First-principles data

## Ga2O3 in the amorphous phase, Ga atom (with a share of the trapped electrons; neighbours O at 1.89, 2.02, 2.10 and 2.10 Å; nearest metal Ga at 2.54 Å; 1.51 Å from the defect) at an O vacancy holding one H (charge -1; as H on metal; the missing O was bonded to 3 Ga; nearest metals Ga at 1.4 Å, Ga at 1.5 Å, Ga at 2.6 Å, Ga at 2.8 Å and Ga at 3.4 Å)
HSE06 ΔSCF on r²SCAN geometries results
remark: not checked against measurements; a learned potential made the glass; the structure isn't a minimum in HSE06; metals trap two of the electrons; without the cell's charged background, about 0.2 eV higher per unit of positive charge
Ga 2p chemical shift in binding energy, referenced to the average of all Ga sites in the defect-free film: -0.51 eV

## amorphous oxide with a metal composition of In:Ga:Zn = 1:2:1, Ga atom (with a share of the trapped electrons; neighbours O at 1.87, 1.88 and 1.88 Å; nearest metal Ga at 2.40 Å; 2.48 Å from the defect) at an O vacancy holding one H (charge -1; as H on metal; the missing O was bonded to 1 In and 2 Ga; nearest metals Ga at 1.7 Å, Ga at 2.1 Å, Ga at 2.5 Å, In at 3.2 Å and In at 3.4 Å)
LAK ΔSCF on r²SCAN geometries results
remark: not checked against measurements; a learned potential made the glass; metals trap two of the electrons, and in HSE06 such forms are almost never as stable as charge +1; includes a lasting rearrangement of the glass; without the cell's charged background, about 0.2 eV higher per unit of positive charge
Ga 2p chemical shift in binding energy, referenced to the average of all Ga sites in the defect-free film: -0.96 eV

## amorphous oxide with a metal composition of In:Ga:Zn = 2:3:1, Ga atom (with a share of the trapped electrons; neighbours O at 1.85, 1.94 and 2.00 Å; nearest metal Ga at 2.47 Å; 0.93 Å from the defect) at an O vacancy (charge 0; the missing O was bonded to 2 Ga and 1 Zn; nearest metals Ga at 0.9 Å, Ga at 2.0 Å, Zn at 2.2 Å, Zn at 2.9 Å and Ga at 3.2 Å)
LAK ΔSCF on r²SCAN geometries results
remark: not checked against measurements; a learned potential made the glass; includes a lasting rearrangement of the glass
Ga 2p chemical shift in binding energy, referenced to the average of all Ga sites in the defect-free film: -0.08 eV

## non-crystalline Ga-Zn oxide of metal composition Ga:Zn = 2:1, Ga atom (with a share of the trapped electrons; neighbours O at 1.86, 1.87 and 1.92 Å; nearest metal Ga at 2.43 Å; 2.77 Å from the defect) at an O vacancy (charge 0; the missing O was bonded to 3 Ga; nearest metals Ga at 1.4 Å, Ga at 2.2 Å, Ga at 2.8 Å, Zn at 3.3 Å and Ga at 3.3 Å)
HSE06 ΔSCF on r²SCAN geometries results
remark: not checked against measurements; a learned potential made the glass
Ga 2p chemical shift in binding energy, referenced to the average of all Ga sites in the defect-free film: -0.74 eV

## non-crystalline In-Ga oxide of metal composition In:Ga = 1:5, Ga atom (neighbours O at 1.81, 1.82, 1.89 and 1.95 Å; nearest metal In at 3.16 Å; 2.56 Å from the defect) at interstitial H (charge +1; as a hydroxyl; nearest metals Ga at 2.4 Å, Ga at 2.5 Å, Ga at 2.6 Å, In at 2.8 Å and Ga at 2.8 Å)
LAK ΔSCF on r²SCAN geometries results
remark: not checked against measurements; a learned potential made the glass; without the cell's charged background, about 0.2 eV higher per unit of positive charge
Ga 2p chemical shift in binding energy, referenced to the average of all Ga sites in the defect-free film: 0.39 eV

## non-crystalline Ga-Zn oxide of metal composition Ga:Zn = 1:1, Ga atom (with a share of the trapped electrons; neighbours O at 1.83, 1.91 and 1.97 Å; nearest metal Zn at 2.34 Å; 4.07 Å from the defect) at interstitial H (charge -1; as a hydroxyl; nearest metals Zn at 2.2 Å, Zn at 2.3 Å, Zn at 2.4 Å, Zn at 2.5 Å and Zn at 2.8 Å)
HSE06 ΔSCF on r²SCAN geometries results
remark: not checked against measurements; a learned potential made the glass; metals trap two of the electrons; includes a lasting rearrangement of the glass; without the cell's charged background, about 0.2 eV higher per unit of positive charge
Ga 2p chemical shift in binding energy, referenced to the average of all Ga sites in the defect-free film: -0.56 eV

## diamond-cubic germanium (Fd-3m, No. 227), (F_i + Ga_Ge) complex, at the measured lattice, charge 0, atom: Ga with 1 F at 1.93 Å and 3 Ge at 2.39 to 2.40 Å, part of the defect
r²SCAN ΔSCF results
remark: such values missed their lab check, which had only other elements; one k-point can split like atoms by about 0.3 eV
Ga 2p core-level binding energy shift relative to substitutional Ga on the Ge site in charge state -1: 0.71 eV
Ga 2p BE shift due to initial-state effects, relative to the Ga-on-Ge defect at q = -1: 0.44 eV
final-state contribution to the Ga 2p core-level shift relative to Ga on the Ge site in charge state -1: 0.27 eV

## amorphous oxide with a metal composition of In:Ga:Zn = 2:1:1, Ga atom (neighbours O at 1.88, 1.89, 1.99 and 2.23 Å; H at 1.64 Å; nearest metal Zn at 2.93 Å; 1.64 Å from the defect) at an O vacancy with one H 3.7 Å away (charge -1; as H on metal; the missing O was bonded to 1 In, 1 Ga and 1 Zn; the metals nearest to the vacant site are In at 2.2 Å, In at 2.6 Å, Ga at 3.3 Å, Zn at 3.6 Å and Ga at 3.8 Å)
HSE06 ΔSCF on r²SCAN geometries results
remark: not checked against measurements; a learned potential made the glass; it may ionize in a larger cell; metals trap two of the electrons, and in HSE06 such forms are almost never as stable as charge +1; includes a lasting rearrangement of the glass; without the cell's charged background, about 0.2 eV higher per unit of positive charge
Ga 2p chemical shift in binding energy, referenced to the average of all Ga sites in the defect-free film: -0.51 eV

## amorphous oxide with a metal composition of In:Ga:Zn = 1:4:1, Ga atom (neighbours O at 1.83, 1.83, 1.86 and 1.92 Å; nearest metal Ga at 2.74 Å; 2.32 Å from the defect) at an O vacancy (charge +2; the missing O was bonded to 2 Ga and 1 Zn; nearest metals Ga at 2.3 Å, Zn at 2.4 Å, Ga at 2.6 Å, Ga at 3.5 Å and Ga at 3.6 Å)
LAK ΔSCF on r²SCAN geometries results
remark: not checked against measurements; a learned potential made the glass; without the cell's charged background, about 0.2 eV higher per unit of positive charge
Ga 2p chemical shift in binding energy, referenced to the average of all Ga sites in the defect-free film: 0.39 eV

## GaN capped with Si3N4 on its polar surfaces, Ga atom (bonded to 1 H at 1.76 Å and 4 N at 2.00 to 2.01 Å; bonded to the added H; 4.0 Å into the GaN from the interface at the N face (000-1) of GaN) at interstitial H (charge -1; 4.6 Å into the GaN from the interface at the N face (000-1) of GaN) in a stack
HSE06 ΔSCF results
remark: atoms' shifts narrowly missed their lab check; one small model of the interface
Ga 2p binding energy shift with respect to the same atom without the defect: -0.78 eV

## zinc blende gallium arsenide (F-43m, No. 216), (As_Ga + As_Ga) complex, charge +2, atom: Ga with 4 As at 2.42 to 2.50 Å, 4.1 Å from the defect
HSE06 ΔSCF on r²SCAN geometries results
remark: such values missed their lab check, which had only other elements; one k-point can split like atoms by about 0.3 eV
Ga 2p BE shift vs. pristine crystal: 0.64 eV

## amorphous In-Ga-Zn oxide (In:Ga:Zn = 3:2:1), Ga atom (neighbours O at 1.82, 1.87 and 1.90 Å; H at 1.65 Å; nearest metal In at 3.23 Å; 1.65 Å from the defect) at an O vacancy holding two H (charge +2; as one H on metal and a hydroxyl; the missing O was bonded to 2 In, 1 Ga and 1 Zn; nearest metals Zn at 1.8 Å, Ga at 1.9 Å, In at 2.8 Å, In at 2.8 Å and In at 3.2 Å)
HSE06 ΔSCF on r²SCAN geometries results
remark: not checked against measurements; a learned potential made the glass; without the cell's charged background, about 0.2 eV higher per unit of positive charge
Ga 2p chemical shift in binding energy, referenced to the average of all Ga sites in the defect-free film: 0.32 eV

## amorphous In-Ga-Zn oxide (In:Ga:Zn = 5:1:3), Ga atom (neighbours O at 1.84, 1.89, 1.93 and 2.20 Å; H at 1.63 Å; nearest metal Zn at 2.89 Å; 1.63 Å from the defect) at an O vacancy holding two H (charge 0; as two H on metals; the missing O was bonded to 2 In, 1 Ga and 1 Zn; nearest metals Zn at 2.1 Å, Ga at 2.1 Å, In at 2.2 Å, In at 2.3 Å and In at 3.4 Å)
LAK ΔSCF on r²SCAN geometries results
remark: not checked against measurements; a learned potential made the glass
Ga 2p chemical shift in binding energy, referenced to the average of all Ga sites in the defect-free film: -0.29 eV

## amorphous Ga-Zn oxide (Ga:Zn = 1:5), Ga atom (neighbours O at 1.81, 1.83 and 1.86 Å; H at 1.64 Å; nearest metal Zn at 2.88 Å; 1.64 Å from the defect) at an O vacancy holding two H (charge +2; as one H on metal and a hydroxyl; the missing O was bonded to 1 Ga and 3 Zn; nearest metals Ga at 1.7 Å, Zn at 2.1 Å, Zn at 2.1 Å, Zn at 2.3 Å and Zn at 3.4 Å)
r²SCAN ΔSCF results
remark: not checked against measurements; a learned potential made the glass; without the cell's charged background, about 0.2 eV higher per unit of positive charge
Ga 2p chemical shift in binding energy, referenced to the average of all Ga sites in the defect-free film: 0.13 eV

## amorphous In-Ga oxide (In:Ga = 1:1), Ga atom (with a share of the trapped electrons; neighbours O at 1.84, 1.94 and 2.02 Å; nearest metal In at 2.79 Å; 4.09 Å from the defect) at an O vacancy holding one H (charge -1; as H on metal; the missing O was bonded to 1 In and 2 Ga; nearest metals Ga at 1.7 Å, In at 2.0 Å, Ga at 3.0 Å, Ga at 3.5 Å and Ga at 3.5 Å)
LAK ΔSCF on r²SCAN geometries results
remark: not checked against measurements; a learned potential made the glass; it may ionize in a larger cell; metals trap two of the electrons, and in HSE06 such forms are almost never as stable as charge +1; includes a lasting rearrangement of the glass; without the cell's charged background, about 0.2 eV higher per unit of positive charge
Ga 2p chemical shift in binding energy, referenced to the average of all Ga sites in the defect-free film: -0.86 eV

## non-crystalline In-Ga oxide of metal composition In:Ga = 2:1, Ga atom (neighbours O at 1.88, 1.94, 1.98 and 2.04 Å; H at 1.67 Å; nearest metal In at 3.17 Å; 1.67 Å from the defect) at an O vacancy holding one H (charge -1; as H on metal; the missing O was bonded to 3 In and 1 Ga; nearest metals In at 1.9 Å, Ga at 2.1 Å, In at 2.1 Å, In at 2.6 Å and In at 3.3 Å)
HSE06 ΔSCF on r²SCAN geometries results
remark: not checked against measurements; a learned potential made the glass; the structure isn't a minimum in HSE06; it may ionize in a larger cell; metals trap two of the electrons, and in HSE06 such forms are almost never as stable as charge +1; without the cell's charged background, about 0.2 eV higher per unit of positive charge
Ga 2p chemical shift in binding energy, referenced to the average of all Ga sites in the defect-free film: -0.06 eV

## zinc blende gallium phosphide, (H_i + V_P) complex, charge 0, atom: Ga with 1 H at 1.90 Å and 3 P at 2.32 to 2.41 Å, 1.9 Å from the defect
HSE06 ΔSCF on r²SCAN geometries results
remark: such values missed their lab check, which had only other elements; one k-point can split like atoms by about 0.3 eV
Ga 2p BE shift vs. pristine crystal: 0.44 eV

## non-crystalline Ga-Zn oxide of metal composition Ga:Zn = 5:1, Ga atom (with a share of the trapped electrons; neighbours O at 1.86, 1.90 and 1.95 Å; nearest metal Ga at 2.46 Å; 1.48 Å from the defect) at an O vacancy with one H 2.1 Å away (charge -1; as H on metal; the missing O was bonded to 3 Ga; the metals nearest to the vacant site are Ga at 1.5 Å, Ga at 1.7 Å, Ga at 2.5 Å, Ga at 3.5 Å and Zn at 3.5 Å)
HSE06 ΔSCF on r²SCAN geometries results
remark: not checked against measurements; a learned potential made the glass; metals trap two of the electrons; without the cell's charged background, about 0.2 eV higher per unit of positive charge
Ga 2p chemical shift in binding energy, referenced to the average of all Ga sites in the defect-free film: -0.64 eV

## wurtzite gallium nitride (P63mc, No. 186), point defect Cd_Ga, charge -1, atom: Ga with 4 N at 1.89 to 1.96 Å, 3.2 Å from the defect
PBEsol ΔSCF on r²SCAN geometries results
remark: such values missed their lab check, which had only other elements
Ga 2p BE shift vs. pristine crystal: -0.50 eV

## pseudomorphic Al0.25Ga0.75N on GaN(0001), Ga atom (bonded to 1 H at 1.83 Å and 4 N at 1.97 to 2.02 Å; bonded to the added H; 3.5 Å into the GaN from the interface at the Ga face (0001) of GaN) at interstitial H (charge -1; 2.9 Å into the GaN from the interface at the Ga face (0001) of GaN) in a stack
PBEsol ΔSCF on HSE06 geometries results
remark: atoms' shifts narrowly missed their lab check; one small model of the interface; the alloy is an ordered stand-in
Ga 2p core-level shift relative to the mean binding energy inside defect-free GaN: -0.65 eV
Ga 2p initial-state shift with respect to the average binding energy in the interior of the GaN without the defect: -0.63 eV
core-hole screening term in the gallium 2p photoemission shift from the mean line inside the GaN before the defect is introduced: -0.02 eV

## InGaZnO4 (amorphous, quench rate = 3 K/ps), Ga atom (neighbours O at 1.82, 1.83, 1.88 and 1.96 Å; nearest metal Zn at 2.91 Å; 2.09 Å from the defect) at an O vacancy (charge +2; the missing O was bonded to 2 In and 1 Ga; nearest metals In at 2.0 Å, Ga at 2.1 Å, Ga at 2.5 Å, In at 2.7 Å and Ga at 3.3 Å)
HSE06 ΔSCF on r²SCAN geometries results
remark: not checked against measurements; a learned potential made the glass; without the cell's charged background, about 0.2 eV higher per unit of positive charge
Ga 2p chemical shift in binding energy, referenced to the average of all Ga sites in the defect-free film: 0.15 eV

## amorphous Al2O3 on amorphous InGaZnO4, Ga atom (bonded to 3 O at 1.80 to 1.94 Å and 1 N at 1.85 Å; bonded to the added N; 0.7 Å into the amorphous InGaZnO4 from the interface) at an O vacancy with 2 N in place of 2 O beside it (charge +2; 0.8 Å into the amorphous InGaZnO4 from the interface) in a stack
PBEsol ΔSCF on HSE06 geometries results
remark: atoms' shifts narrowly missed their lab check; one small model of the interface; includes a wider rearrangement of the stack
Ga 2p binding energy shift with respect to the same atom without the defect: 0.67 eV
Ga 2p chemical shift due to initial-state effects, relative to the same atom in the defect-free system: 0.93 eV
final-state contribution to the Ga 2p core-level shift relative to the same atom without the defect: -0.26 eV

## Al2O3/GaN(0001), Ga atom (bonded to 4 N at 1.84 to 1.98 Å; 3.1 Å from the defect's centre; 4.2 Å into the GaN from the interface at the N face (000-1) of GaN) at a Ga vacancy (charge -3; 4.2 Å into the GaN from the interface at the N face (000-1) of GaN) in a stack
PBEsol ΔSCF on HSE06 geometries results
remark: atoms' shifts narrowly missed their lab check; one small model of the interface; the glass has partly ordered
Ga 2p binding energy shift with respect to the same atom without the defect: -1.35 eV
Ga 2p chemical shift due to initial-state effects, relative to the same atom in the defect-free system: -1.34 eV
final-state contribution to the Ga 2p core-level shift relative to the same atom without the defect: -0.01 eV

## non-crystalline In-Ga oxide of metal composition In:Ga = 3:1, Ga atom (with a share of the trapped electrons; neighbours O at 1.88, 1.90 and 1.95 Å; nearest metal In at 2.61 Å; 2.33 Å from the defect) at interstitial H (charge -1; as a hydroxyl; nearest metals Ga at 2.3 Å, In at 2.4 Å, Ga at 2.6 Å, In at 2.6 Å and In at 3.4 Å)
HSE06 ΔSCF on r²SCAN geometries results
remark: not checked against measurements; a learned potential made the glass; it may ionize in a larger cell; metals trap two of the electrons, and in HSE06 such forms are almost never as stable as charge +1; without the cell's charged background, about 0.2 eV higher per unit of positive charge
Ga 2p chemical shift in binding energy, referenced to the average of all Ga sites in the defect-free film: -0.60 eV